Calculated properties

TaNb3Ga2B2 [Cm] by PBEsol → electronic DOS in a window of about ±0.4 eV centered on the Fermi energy 0.363 states/eV per atom, G_Hill 104.4 GPa, Young's modulus (Voigt–Reuss–Hill average) 260.6 GPa, highest Γ-point phonon frequency of the simulation cell 704.5 cm^-1, formation energy referenced to the R3m phases of Ta2GaB and Nb2GaB 1.588 meV per atom, Hill-averaged Poisson ratio 0.247